DFT results

Task: estimate the LAK result for LuCu2 [Imma] (remark: not checked against measurements).
Answer: ρ₀λ product along a (constant mean free path approximation) 7.96 ×10⁻¹⁶ Ω m², product of bulk resistivity and electron mean free path for current along b, with constant mean free path 13.7 ×10⁻¹⁶ Ω m², c-axis ρ₀λ figure of merit in the constant-mean-free-path approximation 14.9 ×10⁻¹⁶ Ω m² and directionally averaged resistivity–mean free path product, constant-λ approximation 11.3 ×10⁻¹⁶ Ω m²

Q: What does HSE06 give for Ni2AuSn4 [R-3m] (remark: not checked against measurements)?
A: The ρ₀λ product along a (constant mean free path approximation) is 10.3 ×10⁻¹⁶ Ω m², the c-axis ρ₀λ figure of merit in the constant-mean-free-path approximation is 23.3 ×10⁻¹⁶ Ω m² and the directionally averaged resistivity–mean free path product, constant-λ approximation is 12.7 ×10⁻¹⁶ Ω m².

Task: estimate the PBEsol result for Nb3B4 [Immm] (remark: not checked against measurements).
Answer: ρ₀λ product along a (constant mean free path approximation) 8.65 ×10⁻¹⁶ Ω m², product of bulk resistivity and electron mean free path for current along b, with constant mean free path 10.6 ×10⁻¹⁶ Ω m², c-axis ρ₀λ figure of merit in the constant-mean-free-path approximation 12.2 ×10⁻¹⁶ Ω m² and directionally averaged resistivity–mean free path product, constant-λ approximation 10.3 ×10⁻¹⁶ Ω m²

Q: What does PBEsol give for Ta4Pd3Te16 [C2/m] (relaxed using the r2SCAN functional, b the shortest axis and a the longest) (remark: without dispersion, so weakly bound layers or chains may lie too far apart)?
A: The resistivity scaling figure of merit ρλ (constant-λ approximation, from orientation-averaged σ) is 53.6 ×10⁻¹⁶ Ω m².